Simulation summary

Within vdW-DF2, the Ni2PdCo3(11-20) surface (P-6m2, #187) (3.8 Å film) is found to have a net moment of 1.22 μB/atom.